DFT results

tetragonal TiGeO₄ (space group I4̄m2, #119), -1% biaxial strain in the (001) plane by DFT (r2SCAN) => energy relative to the unstrained cell 2.195 meV/atom, mean in-plane stress, positive in tension -3.327 GPa
tetragonal SrNi₂B₂N (space group I4/mmm, #139), on the lattice of SrRh2B2N by PBEsol+DMFT => largest lasting moment of a d shell in the paramagnet 0.069 μB, largest instantaneous moment of a d shell 1.022 μB, mass enhancement of the quasiparticles 1.217
rhombohedral RbBiOTe (space group R3m, #160) by DD-RSH-CAM => theoretical smallest direct gap 1.931 eV
tetragonal InSn (space group P4/mmm, #123), at 1 GPa by hybrid DFT (HSE06) => density of states within about 0.2 eV of the Fermi level 0.434 states/eV per atom, mean Fermi velocity 12.28 10⁵ m/s